the gas-phase dissociative ionization e⁻ + ZrF3(NH2) → ZrF3 + NH2⁺ + 2 e⁻ was studied in PBE0-D3(BJ)//ωB97X-D3(BJ) (remark: not checked against measurements), where its Eth (thermochemical, 0 K) equals 15.35 eV. The reaction OH* + Hthd → thd* + H2O (Hthd = 2,2,6,6-tetramethyl-3,5-heptanedione (enol)) on a-HfO2 with an OH site density of 6.7 sites/nm² (2.39 nm² surface unit cell, gas-phase pressure of 10 Pa) was studied in transition-state theory on HSE06-D3(BJ)//r2SCAN+rVV10 (remark: not checked against measurements; one patch of a glass that a learned potential made; other bonds change too; with estimated vibrations), where its Arrhenius desorption energy E_des of the gaseous product, T = 250 °C equals 0.77 eV and its common logarithm of k_des in s⁻¹ for the volatile product at 250 °C equals 8.2. Within B3LYP-D4/C-PCM with no outer waters, NiCl4(H2O)2²⁻ (aq) (spin-1 octahedral complex) (remark: a species may have a lower form) is found to have a maximum harmonic frequency ω_max of 3748 1/cm. The Cl_P defect in zincblende GaP [F-43m] (q = +2, defect density 1×10²⁰ cm⁻³, without phonon-carrier scattering) was studied in r2SCAN + T-matrix and Boltzmann transport (remark: this method missed its lab check on dopants that give free carriers), where its lattice thermal conductivity at 300 K with defect scattering from the mass difference only equals 103 W m-1 K-1. atomic N adlayer on Ni/Si-terminated NiSi(111) (in-plane cell area 1.16 nm²) was studied in rev-vdW-DF2 (remark: the surface itself rearranges; at best metastable in rev-vdW-DF2; lies above a mixture of thinner and denser layers in rev-vdW-DF2; may be far too high, as forms that rebuild the surface were set aside), where its surface work function at 13.0 adsorbates/nm² equals 5.28 eV and its average Bader charge per adsorbate at a coverage of 13.0 nm⁻² equals -2.04 e. Within r2SCAN, an O atom (bonded to 4 Zn; 3.92 Å from the defect) at interstitial H (charge -1; as a hydroxyl; nearest metals Zn at 2.4 Å, Zn at 2.4 Å, Zn at 2.4 Å, Ga at 2.9 Å and Zn at 2.9 Å) in amorphous Ga-Zn mixed oxide with a molar Ga-to-Zn ratio of 1:5 (remark: not checked against measurements; a learned potential made the glass; metals trap two of the electrons, and in HSE06 such forms are almost never as stable as charge +1; without the cell's charged background, about 0.2 eV higher per unit of positive charge; with the core hole its sign may differ) is found to have an O 1s binding energy shift in the initial-state approximation, relative to the O mean in the pristine film of 0.00 eV and an initial-state O 1s core-level binding energy shift relative to the same atom in the defect-free structure of 0.24 eV. Within PBE0-D3(BJ)//ωB97X-D3(BJ), the gas-phase dissociative ionization e⁻ + BCl(NH2)2 → B(NH2)2⁺ + Cl + 2 e⁻ (remark: not checked against measurements) is found to have an Eth (thermochemical, 0 K) of 11.11 eV. Within transition-state theory on rev-vdW-DF2//r2SCAN+rVV10, the reaction MoOCl4 → MoOCl3* + Cl* on pristine Ir(111) (1.02 nm² surface unit cell, gas-phase pressure of 10 Pa) (remark: this method missed its lab check on sticking probabilities; a lower, reacted state exists; other bonds change too) is found to have a log10 kr (reverse reaction, kr in s⁻¹) at 250 °C of 9.4. An inhibitor layer of FC6H4NH2 (bound by FC6H4NH2 → C6H5NF* + H*, opening a bond of the surface) on methylated amorphous SiO2 (a model of SiOCH), with 2.8 Si-CH3 and 1.4 OH per nm² (1.45 nm² cell) was studied in ωB97M-V//r2SCAN+rVV10 (remark: r2SCAN+rVV10 missed its lab check on layers' densities and losses; one patch of a glass that a learned potential made; the slab may have a lower form; this layer may not form), where its saturation density of molecules, until sites are exhausted or further molecules bind over 0.7 eV more weakly than the first equals 3.4 molecules per nm². Within PBE0-D3(BJ)//ωB97X-D3(BJ), the gas-phase dissociative electron attachment e⁻ + AlMe2(OSiMe3) → AlMe2⁻ + OSiMe3 (remark: not checked against measurements) is found to have an Eth (thermochemical, 0 K) of 4.83 eV. The etch step (*Si)2(*SiF)CF + F2(g) → (*Si)(*SiF)CF2 + *SiF (F2 breaking the C-Si back bond; C in place of the reacting Si atom) on Si(100)-2×1 with the dangling bond of every dimer atom saturated by one F (simulation cell of 1.18 nm²) was studied in r2SCAN+rVV10, where its change in outward dipole moment per cell after the reaction step and removal of any gaseous product, relative to the surface before the step equals -0.05 e Å. Within HSE06 ΔSCF on r2SCAN geometries, a Ga atom (neighbours O at 1.87, 1.91 and 1.92 Å; H at 1.62 Å; nearest metal Zn at 2.88 Å; 1.62 Å from the defect) at an O vacancy holding one H (charge +1; as H on metal; the missing O was bonded to 1 Ga and 3 Zn; nearest metals Ga at 1.7 Å, Zn at 2.1 Å, Zn at 2.1 Å, Zn at 2.3 Å and Ga at 3.0 Å) in In-Ga-Zn oxide (amorphous, 1:3:2 metal atomic ratio) (remark: not checked against measurements; a learned potential made the glass; without the cell's charged background, about 0.2 eV higher per unit of positive charge) is found to have a core-electron binding energy shift ΔCEBE of Ga 2p from the Ga mean in the defect-free film of 0.50 eV. RuCp2 adsorbed on bare Al(111) (coverage 0.91 per nm², intact) was studied in r2SCAN+rVV10, where its deformation energy of the surface equals 0.00 eV, its distortion energy of the adsorbate, E_dist,ads equals 0.00 eV, its interaction energy between the deformed adsorbate and the deformed surface equals -0.52 eV and its non-local van der Waals contribution to the adsorption energy equals -0.34 eV. The reaction Mo(MeCp)(CO)2(NO) → Mo(MeCp)(CO)2(NO)* (between the inhibitors; Mo(MeCp)(CO)2(NO) = dicarbonyl(methylcyclopentadienyl)(nitrosyl)molybdenum) at a full inhibitor layer of (dimethylamino)trimethylsilane (bound by SiMe3(NMe2) → SiC5H14N* + ½ H2; 2.0 per nm²) on bare Mo(110) (1.54 nm² cell) was studied in optB88-vdW//r2SCAN+rVV10 (remark: not checked against measurements; the inhibitors move aside, over an unknown barrier), where its reaction energy before product desorption, relative to the separated reactants equals -5.03 eV. Within r2SCAN, yttrium-doped zinc blende Al0.83Sc0.17N, 16.7 at.% on the cation sublattice (unstressed, disorder represented by a single Al32Sc8Y8N48 quasirandom cell) (remark: not checked against measurements) is found to have an energy referenced to the wurtzite polymorph of 107.6 meV per formula unit. Within r2SCAN, the γ-line for a rigid shift of 1/6[11-2] on the (111) plane of Ru [Fm-3m] (generalized planar fault energy path for twinning, starting from an existing ISF, slip on the adjacent plane) is found to have a Burgers vector magnitude of the slip of 1.546 angstrom.